| Crystal | Functional | Remark | Ead from the free atom, after surface incorporation or rearrangement [eV] |
|---|---|---|---|
| single Ru adatom at a square-microfacet (A-type) step on the Pd(111) surface | GGA-PBEsol | the same calculation in r2SCAN+rVV10 missed its lab check on metal adatoms; one such structure, met by chance | -6.419 |